Calculated properties

We ran PW91 on trigonal lanthanum yttrium oxide (LaYO<sub>3</sub>) in P3m1 (under 10 GPa pressure) (remark: doubtful) and found that its directionally averaged hole effective mass (harmonic mean) is 2.322 m0.
We ran r²SCAN on Cs<sub>2</sub>AgSbCl<sub>6</sub> double perovskite (+2% (110) biaxial strain, out-of-plane dimension fixed) and found that its directionally averaged hole effective mass (harmonic mean) is 0.432 m0, its strain energy per atom is 4.065 meV atom⁻¹ and its half-trace of the in-plane stress tensor (compression negative) is 1.150 GPa.